Within r²SCAN on r²SCAN+rVV10 geometries, a free-standing (101) film of 5 cation layers cut from tetragonal (P42/nmc) Hf0.5Zr0.5O2 (indexed on a 3.6 × 3.6 × 5.2 Å cell, Hf and Zr in alternate planes, with 4 × (O replaced by NH) on each face per 45 Å² cell) (remark: not checked against measurements; sensitive to the arrangement of H) is found to have an absolute electrostatic potential energy difference between the vacuum regions on either side of the slab of 0.06 eV. Within r²SCAN on r²SCAN+rVV10 geometries, a free-standing (112) film of 8 cation layers cut from tetragonal (P42/nmc) ZrO2 (indexed on a 3.6 × 3.6 × 5.2 Å cell, with 4 H2O taken up on each face per 37 Å² cell) (remark: not checked against measurements; it may have no barrier to the lower form; sensitive to the arrangement of H; only metastable) is found to have an absolute electrostatic potential energy difference between the vacuum regions on either side of the slab of 0.01 eV.